Compound  Space group  System  Method  Distance from the K atom to its nearest neighbour, Al (charge +1) [Å]
InAl3As4  P-43m  interstitial K, an ordered alloy  DD-RSH-CAM  2.77